hexagonal La2O3 (space group P-3m1, no. 164), molybdenum in an interstitial position by r²SCAN (remark: the spin is unsure; a lower state may be missing) → local moment on the Mo atom (charge +4, in its PAW sphere) 1.48 μB, local moment on the Mo atom (charge +3, in its PAW sphere) 2.28 μB, local moment on the Mo atom (charge +1, in its PAW sphere) 0.79 μB
4H-SiC (space group P63mc), Mo on C's site, on the 2b site with 4 Si neighbours at a mean 1.88 Å by r²SCAN (remark: the spin is unsure) → local moment on the Mo atom (charge +1, in its PAW sphere) 0.63 μB, local moment on the Mo atom (charge -1, in its PAW sphere) 0.07 μB
diamond (C), substitutional molybdenum impurity by r²SCAN (remark: the spin is unsure) → local moment on the Mo atom (charge -1, in its PAW sphere) 0.82 μB
cubic Y2O3, molybdenum-for-yttrium substitution, on the 8a site with 6 O neighbours at a mean 2.28 Å by r²SCAN (remark: the spin is unsure) → local moment on the Mo atom (charge +1, in its PAW sphere) 1.70 μB, local moment on the Mo atom (charge 0, in its PAW sphere) 2.54 μB, local moment on the Mo atom (charge -1, in its PAW sphere) 2.13 μB
t-HfO2, molybdenum in an interstitial position by r²SCAN (remark: the spin is unsure; a lower state may be missing; this charge state isn't settled) → local moment on the Mo atom (charge +5, in its PAW sphere) 0.70 μB, local moment on the Mo atom (charge +3, in its PAW sphere) 0.68 μB, local moment on the Mo atom (charge +1, in its PAW sphere) 0.76 μB
alpha-Ga2O3, molybdenum in an interstitial position by r²SCAN (remark: the spin is unsure; a lower state may be missing; the guest may have taken a host atom's site) → local moment on the Mo atom (charge +3, in its PAW sphere) 2.53 μB
rhombohedral YOF, molybdenum-for-yttrium substitution by r²SCAN (remark: the spin is unsure) → local moment on the Mo atom (charge -3, in its PAW sphere) 1.72 μB